Calculated properties

At the DFT-PBEsol level, Ga2Al3NSb4 in R3m shows a density of electronic states g(E) within roughly 0.2 eV on either side of the Fermi level of 0.160 states/eV per atom. According to DFT-PBEsol, CuZnO<sub>2</sub> in No. 156 (+2% strain along [1-100], no Poisson relaxation) has a density of electronic states g(E) within roughly 0.2 eV on either side of the Fermi level of 0.706 states/eV per atom, a Fermi velocity averaged over the Fermi surface of 2.088 10⁵ m/s and an energy relative to the unstrained structure of 1.932 meV per atom. According to DFT-HSE06, La<sub>4</sub>AsPTe<sub>2</sub> in No. 25 ((001) plane strained biaxially by -3%) has a density of electronic states g(E) within roughly 0.2 eV on either side of the Fermi level of 0.255 states/eV per atom, an energy relative to the unstrained structure of 23.28 meV per atom and a mean in-plane stress σ<sub>∥</sub> (positive = tensile) of -4.148 GPa. According to DFT-HSE06, Ag<sub>5</sub>Li<sub>3</sub> in No. 123 ((110) plane strained biaxially by -0.5%) has a density of electronic states g(E) within roughly 0.2 eV on either side of the Fermi level of 0.279 states/eV per atom. According to DFT (LDA), zinc monoselenide (ZnSe) in No. 194 has a density of electronic states g(E) within roughly 0.2 eV on either side of the Fermi level of 0.174 states/eV per atom and a Fermi velocity averaged over the Fermi surface of 3.681 10⁵ m/s. At the DFT-HSE06 level, Sc<sub>2</sub>NAs in No. 166 shows a density of electronic states g(E) within roughly 0.2 eV on either side of the Fermi level of 0.161 states/eV per atom and a Fermi velocity averaged over the Fermi surface of 6.969 10⁵ m/s. At the DFT (LDA) level, Pt<sub>2</sub>Si<sub>3</sub> in No. 194 (12 GPa) shows a density of electronic states g(E) within roughly 0.2 eV on either side of the Fermi level of 0.256 states/eV per atom. According to AM05, UAsTe in No. 129 ((001) plane strained biaxially by +3%) has a density of electronic states g(E) within roughly 0.2 eV on either side of the Fermi level of 2.878 states/eV per atom, a spin polarization near E<sub>F</sub> of 87.85 %, a largest single-site spin moment (m<sub>max</sub>) of 2.052 μ_B, an energy relative to the unstrained structure of 14.34 meV per atom and a mean in-plane stress σ<sub>∥</sub> (positive = tensile) of 3.462 GPa. In experiments on unstrained UAsTe (I4/mmm), the ordered moment is 1.29 μB (for U, neutron diffraction). According to BEEF-vdW, La<sub>4</sub>PTe<sub>2</sub>S in No. 10 has a density of electronic states g(E) within roughly 0.2 eV on either side of the Fermi level of 0.505 states/eV per atom. At the DFT (LDA) level, CaLaIrAu in No. 38 shows a density of electronic states g(E) within roughly 0.2 eV on either side of the Fermi level of 0.495 states/eV per atom and a Fermi velocity averaged over the Fermi surface of 4.606 10⁵ m/s. According to optB86b-vdW, PdAg2CuIn2 in P3m1 (on the lattice of NiAg2CuIn2) has a density of electronic states g(E) within roughly 0.2 eV on either side of the Fermi level of 0.252 states/eV per atom. At the LDA (VWN) level, LuSc2ZnN in P4/mmm shows a density of electronic states g(E) within roughly 0.2 eV on either side of the Fermi level of 0.901 states/eV per atom. At the rMS-RPBEl level, BaAg<sub>2</sub>AlTe<sub>4</sub> in No. 121 (in the unit cell of BaAg<sub>2</sub>AlSe<sub>4</sub>) shows a density of electronic states g(E) within roughly 0.2 eV on either side of the Fermi level of 0.301 states/eV per atom. At the r2SCAN+SOC level, Ag3Cu3Ga2 in Pmmm (on the lattice of Pd3Cu3Ga2) shows a density of electronic states g(E) within roughly 0.2 eV on either side of the Fermi level of 0.259 states/eV per atom. At the TPSS level, NbMoCr<sub>2</sub>N<sub>2</sub> in No. 99 shows a density of electronic states g(E) within roughly 0.2 eV on either side of the Fermi level of 0.394 states/eV per atom. At the r2SCAN+SOC level, ScCu<sub>5</sub> in No. 216 shows a density of electronic states g(E) within roughly 0.2 eV on either side of the Fermi level of 0.592 states/eV per atom.